Q: What does optB88-vdW on rev-vdW-DF2 geometries give for an ordered monolayer of the sulfonic acid C18H38O3S (R-SO3H → RSO3* + ½ H2, R = octadecyl) on clean RuAl(110) surface (1-molecule cell, 3.99 molecules/nm²) (remark: not checked against measurements; r2SCAN+rVV10's magnetism here may be an artefact)?
A: The energy of reaction per attached molecule starting from the unfunctionalised substrate and the gas (negative if downhill) is -3.82 eV.

Task: estimate the BEEF-vdW on rev-vdW-DF2 geometries result for an ordered monolayer of the phosphonic acid C12H27O3P (R-PO(OH)2 → RPO3H* + ½ H2, R = dodecyl) on Ni(111) (clean surface) (1-molecule cell, 4.81 molecules/nm²) (remark: not checked against measurements).
Answer: energy of reaction per attached molecule starting from the unfunctionalised substrate and the gas (negative if downhill) -1.88 eV and work function Φ of the uncoated substrate 5.28 eV

Q: What does rev-vdW-DF2 give for an ordered monolayer of the thiol C6H6S (R-SH → RS* + H*, R = phenyl, H* on a surface anion) on bare wurtzite ZnO(10-10) (3.98 molecules per nm², 2 per cell) (remark: not checked against measurements)?
A: The energy of reaction per attached molecule starting from the unfunctionalised substrate and the gas (negative if downhill) is -2.13 eV and the ΔE_rxn per unit area (vs uncoated surface + gas, negative if exothermic) is -8.5 eV/nm².

Task: estimate the optB88-vdW on rev-vdW-DF2 geometries result for an ordered monolayer of the amine C18H39N (R-NH2 → RNH2*, R = octadecyl) on Pt(111) (clean surface) (1-molecule cell, 5 molecules/nm²) (remark: not checked against measurements).
Answer: energy of reaction per attached molecule starting from the unfunctionalised substrate and the gas (negative if downhill) -2.91 eV

Task: estimate the optB88-vdW on rev-vdW-DF2 geometries result for an ordered monolayer of the amine C12H27N (R-NH2 → RNH2*, R = dodecyl) on Ti(0001) (clean surface) (1-molecule cell, 4.49 molecules/nm²) (remark: not checked against measurements; r2SCAN+rVV10's magnetism here may be an artefact; without spin, though the layer may be magnetic).
Answer: energy of reaction per attached molecule starting from the unfunctionalised substrate and the gas (negative if downhill) -2.45 eV

Q: What does BEEF-vdW on rev-vdW-DF2 geometries give for an ordered monolayer of the phosphonic acid C11H25O4P (R-PO(OH)2 → RPO3H* + ½ H2, R = 11-hydroxyundecyl) on Ag(111) (clean surface) (1-molecule cell, 3.47 molecules/nm²) (remark: not checked against measurements)?
A: The energy of reaction per attached molecule starting from the unfunctionalised substrate and the gas (negative if downhill) is -1.48 eV and the work function Φ of the uncoated substrate is 4.68 eV.

Q: What does r2SCAN+rVV10 on rev-vdW-DF2 geometries give for an ordered monolayer of the phosphonic acid C11H26NO3P (R-PO(OH)2 → RPO3H* + ½ H2, R = 11-aminoundecyl) on Ta(110) (clean surface) (1-molecule cell, 4.35 molecules/nm²) (remark: not checked against measurements)?
A: The energy of reaction per attached molecule starting from the unfunctionalised substrate and the gas (negative if downhill) is -4.20 eV and the work function Φ of the uncoated substrate is 5.01 eV.

Task: estimate the BEEF-vdW on rev-vdW-DF2 geometries result for an ordered monolayer of the phosphonic acid C6H7O3P (R-PO(OH)2 → RPO3H* + H*, R = phenyl, H* on a surface anion) on bare monoclinic ZrO2(001) (2.48 molecules per nm², 2 per cell) (remark: not checked against measurements; the surface may rebuild to a lower form; protons moved, so the layer isn't quite the equation's product; includes a rearrangement of the surface).
Answer: energy of reaction per attached molecule starting from the unfunctionalised substrate and the gas (negative if downhill) -2.87 eV

Task: estimate the rev-vdW-DF2 result for an ordered monolayer of the carboxylic acid C8H8O2 (R-COOH → RCOO* + ½ H2, R = benzyl) on Co(0001) (clean surface) (2-molecule cell, 3.81 molecules/nm²) (remark: not checked against measurements).
Answer: energy of reaction per attached molecule starting from the unfunctionalised substrate and the gas (negative if downhill) -1.50 eV, ΔE_rxn per unit area (vs uncoated surface + gas, negative if exothermic) -5.7 eV/nm² and work function Φ of the uncoated substrate 5.23 eV

Task: estimate the r2SCAN+rVV10 on rev-vdW-DF2 geometries result for an ordered monolayer of the phosphonic acid C10H6F17O3P (R-PO(OH)2 → RPO3* + H2, R = 1H,1H,2H,2H-perfluorodecyl) on Au(111) (clean surface) (1-molecule cell, 2.29 molecules/nm²) (remark: not checked against measurements; without the herringbone reconstruction).
Answer: energy of reaction per attached molecule starting from the unfunctionalised substrate and the gas (negative if downhill) 0.33 eV and work function Φ of the uncoated substrate 5.29 eV

Q: What does r2SCAN+rVV10 on rev-vdW-DF2 geometries give for an ordered monolayer of the thiol C11H25NS (R-SH → RS* + H*, R = 11-aminoundecyl, H* on a surface anion) on clean AlN(10-10) surface (1-molecule cell, 3.24 molecules/nm²) (remark: not checked against measurements)?
A: The energy of reaction per attached molecule starting from the unfunctionalised substrate and the gas (negative if downhill) is -4.07 eV.

Q: What does r2SCAN+rVV10 on rev-vdW-DF2 geometries give for an ordered monolayer of the alkene C13H24 (Ge-H* + R-CH=CH2 → Ge-CH2CH2R*, R = undec-10-enyl) on Ge(100)-(2×1), with one H on each dimer atom (3.13 molecules per nm², 1 per cell) (remark: not checked against measurements)?
A: The energy of reaction per attached molecule starting from the unfunctionalised substrate and the gas (negative if downhill) is -2.35 eV.

Q: What does r2SCAN+rVV10 on rev-vdW-DF2 geometries give for an ordered monolayer of the phosphonic acid C12H11O3P (R-PO(OH)2 → RPO3H* + H*, R = biphenyl-4-yl, H* on a surface anion) on rutile SnO2, clean (110) surface (1-molecule cell, 2.33 molecules/nm²) (remark: not checked against measurements; sensitive to the slab's thickness; protons moved, so the layer isn't quite the equation's product)?
A: The energy of reaction per attached molecule starting from the unfunctionalised substrate and the gas (negative if downhill) is -4.78 eV.

Q: What does BEEF-vdW on rev-vdW-DF2 geometries give for an ordered monolayer of the amine C4H11N (R-NH2 → RNH2*, R = butyl) on bare WC(0001), ending in W (2-molecule cell, 3.9 molecules/nm²) (remark: not checked against measurements)?
A: The energy of reaction per attached molecule starting from the unfunctionalised substrate and the gas (negative if downhill) is -1.06 eV and the work function Φ of the uncoated substrate is 5.11 eV.

Task: estimate the BEEF-vdW on rev-vdW-DF2 geometries result for an ordered monolayer of the phosphonic acid C7H9O3P (R-PO(OH)2 → RPO3H* + ½ H2, R = benzyl) on Al(111) (clean surface) (1-molecule cell, 3.63 molecules/nm²) (remark: not checked against measurements; a thicker slab binds a little more weakly).
Answer: energy of reaction per attached molecule starting from the unfunctionalised substrate and the gas (negative if downhill) -2.49 eV

Q: What does r2SCAN+rVV10 on rev-vdW-DF2 geometries give for an ordered monolayer of the amine C6H7N (R-NH2 → RNH2*, R = phenyl) on clean RuO2(110) surface (2-molecule cell, 3.4 molecules/nm²) (remark: not checked against measurements; r2SCAN+rVV10's magnetism here may be an artefact; without spin, though the layer may be magnetic)?
A: The energy of reaction per attached molecule starting from the unfunctionalised substrate and the gas (negative if downhill) is -2.20 eV.

Q: What does optB88-vdW on rev-vdW-DF2 geometries give for an ordered monolayer of the aminosilane C10H12F5NSi (O-H* + R-SiMe2(NMe2) → O-SiMe2R* + HNMe2, R = pentafluorophenyl) on (0001) plane of low quartz (α-SiO2) with a silanol number of 9.7 OH/nm² (all geminal) (2-molecule cell, 3.25 molecules/nm²) (remark: not checked against measurements; includes a rearrangement of the surface)?
A: The energy of reaction per attached molecule starting from the unfunctionalised substrate and the gas (negative if downhill) is -0.47 eV.

Q: What does r2SCAN+rVV10 on rev-vdW-DF2 geometries give for an ordered monolayer of the thiol C4H10S (R-SH → RS* + H*, R = butyl, H* on a surface anion) on rutile GeO2, clean (110) surface (3-molecule cell, 4.2 molecules/nm²) (remark: not checked against measurements; sensitive to the slab's thickness; not every molecule is bonded to the surface; protons moved, so the layer isn't quite the equation's product)?
A: The energy of reaction per attached molecule starting from the unfunctionalised substrate and the gas (negative if downhill) is -1.48 eV.

Task: estimate the rev-vdW-DF2 result for an ordered monolayer of the phosphonic acid C11H23O3P (R-PO(OH)2 → RPO3H* + H*, R = undec-10-enyl, H* on a surface anion) on pristine (101) face of TiO2 in the anatase structure (2-molecule cell, 3.45 molecules/nm²) (remark: not checked against measurements).
Answer: energy of reaction per attached molecule starting from the unfunctionalised substrate and the gas (negative if downhill) -2.91 eV and ΔE_rxn per unit area (vs uncoated surface + gas, negative if exothermic) -10.0 eV/nm²

Task: estimate the optB88-vdW on rev-vdW-DF2 geometries result for an ordered monolayer of the aminosilane C10H16F9NSi (O-H* + R-SiMe2(NMe2) → O-SiMe2R* + HNMe2, R = 1H,1H,2H,2H-perfluorohexyl) on OH-saturated 4H-SiC(0001), each outermost Si carrying one OH (1-molecule cell, 2.04 molecules/nm²) (remark: not checked against measurements; on the hexagonally stacked one of this polytype's two terraces).
Answer: energy of reaction per attached molecule starting from the unfunctionalised substrate and the gas (negative if downhill) -1.11 eV

Task: estimate the r2SCAN+rVV10 on rev-vdW-DF2 geometries result for an ordered monolayer of the aminosilane C16H34F3NSi (O-H* + R-SiMe2(NMe2) → O-SiMe2R* + HNMe2, R = 12,12,12-trifluorododecyl) on hydroxylated α-Al2O3(0001) (15.3 bridging OH/nm²) (2-molecule cell, 2.04 molecules/nm²) (remark: not checked against measurements).
Answer: energy of reaction per attached molecule starting from the unfunctionalised substrate and the gas (negative if downhill) -1.19 eV

Q: What does BEEF-vdW on rev-vdW-DF2 geometries give for an ordered monolayer of the phosphonic acid C10H6F17O3P (R-PO(OH)2 → RPO3H* + ½ H2, R = 1H,1H,2H,2H-perfluorodecyl) on clean NiAl(110) surface (2-molecule cell, 3.46 molecules/nm²) (remark: not checked against measurements)?
A: The energy of reaction per attached molecule starting from the unfunctionalised substrate and the gas (negative if downhill) is -2.76 eV and the work function Φ of the uncoated substrate is 4.91 eV.

Q: What does BEEF-vdW on rev-vdW-DF2 geometries give for an ordered monolayer of the phosphonic acid C8H19O3P (R-PO(OH)2 → RPO3H* + ½ H2, R = octyl) on uncovered β-Mo2N (001) surface (2-molecule cell, 3.69 molecules/nm²) (remark: not checked against measurements; r2SCAN+rVV10's magnetism here may be an artefact; the uncoated surface has a lower, rebuilt form; protons moved, so the layer isn't quite the equation's product)?
A: The energy of reaction per attached molecule starting from the unfunctionalised substrate and the gas (negative if downhill) is -3.21 eV.

Task: estimate the optB88-vdW on rev-vdW-DF2 geometries result for an ordered monolayer of the thiol C8H18S (R-SH → RS* + ½ H2, R = octyl) on clean ZrN(100) surface (2-molecule cell, 3.82 molecules/nm²) (remark: not checked against measurements).
Answer: energy of reaction per attached molecule starting from the unfunctionalised substrate and the gas (negative if downhill) -2.87 eV

Task: estimate the BEEF-vdW on rev-vdW-DF2 geometries result for an ordered monolayer of the amine C6H7N (R-NH2 → RNH2*, R = phenyl) on bare tetragonal SrTiO3(001), TiO2-ended (3.3 molecules per nm², 1 per cell) (remark: not checked against measurements).
Answer: energy of reaction per attached molecule starting from the unfunctionalised substrate and the gas (negative if downhill) -0.93 eV

Q: What does r2SCAN+rVV10 on rev-vdW-DF2 geometries give for an ordered monolayer of the alkene C6H12 (C-H* + R-CH=CH2 → C-CH2CH2R*, R = butyl) on diamond(111), with one H on each top C atom (5.21 molecules per nm², 2 per cell) (remark: not checked against measurements)?
A: The energy of reaction per attached molecule starting from the unfunctionalised substrate and the gas (negative if downhill) is -0.70 eV.

Task: estimate the rev-vdW-DF2 result for an ordered monolayer of the carboxylic acid C11H5F17O2 (R-COOH → RCOO* + H*, R = 1H,1H,2H,2H-perfluorodecyl, H* on a surface anion) on clean GaN(10-10) surface (1-molecule cell, 2.03 molecules/nm²) (remark: not checked against measurements).
Answer: energy of reaction per attached molecule starting from the unfunctionalised substrate and the gas (negative if downhill) -4.07 eV and ΔE_rxn per unit area (vs uncoated surface + gas, negative if exothermic) -8.2 eV/nm²

Q: What does BEEF-vdW on rev-vdW-DF2 geometries give for an ordered monolayer of the thiol C6HF5S (R-SH → RS* + ½ H2, R = pentafluorophenyl) on Ru(0001) (clean surface) (2-molecule cell, 3.17 molecules/nm²) (remark: not checked against measurements; a ring has leant over, and binds through its carbons)?
A: The energy of reaction per attached molecule starting from the unfunctionalised substrate and the gas (negative if downhill) is -1.87 eV.

Task: estimate the optB88-vdW on rev-vdW-DF2 geometries result for an ordered monolayer of the amine C8H19N (R-NH2 → RNH2*, R = octyl) on bare CoSi2(111), ending in a Si-Co-Si trilayer (2-molecule cell, 3.28 molecules/nm²) (remark: not checked against measurements).
Answer: energy of reaction per attached molecule starting from the unfunctionalised substrate and the gas (negative if downhill) -1.60 eV

Task: estimate the rev-vdW-DF2 result for an ordered monolayer of the carboxylic acid C9H18O2 (R-COOH → RCOO* + ½ H2, R = octyl) on Cu(110) (clean surface) (1-molecule cell, 3.72 molecules/nm²) (remark: not checked against measurements; a thicker slab binds a little more weakly).
Answer: energy of reaction per attached molecule starting from the unfunctionalised substrate and the gas (negative if downhill) -1.73 eV and ΔE_rxn per unit area (vs uncoated surface + gas, negative if exothermic) -6.4 eV/nm²

Q: What does rev-vdW-DF2 give for an ordered monolayer of the thiol C10H5F17S (R-SH → RS* + H*, R = 1H,1H,2H,2H-perfluorodecyl, H* on a surface anion) on clean MgO(100) surface (1-molecule cell, 2.84 molecules/nm²) (remark: not checked against measurements; protons moved, so the layer isn't quite the equation's product)?
A: The energy of reaction per attached molecule starting from the unfunctionalised substrate and the gas (negative if downhill) is -1.16 eV and the ΔE_rxn per unit area (vs uncoated surface + gas, negative if exothermic) is -3.3 eV/nm².

Q: What does rev-vdW-DF2 give for an ordered monolayer of the carboxylic acid C19H38O2 (R-COOH → RCOO* + ½ H2, R = octadecyl) on bare TiN(100) (3.2 molecules per nm², 2 per cell) (remark: not checked against measurements)?
A: The energy of reaction per attached molecule starting from the unfunctionalised substrate and the gas (negative if downhill) is -3.61 eV, the ΔE_rxn per unit area (vs uncoated surface + gas, negative if exothermic) is -11.6 eV/nm² and the work function Φ of the uncoated substrate is 3.19 eV.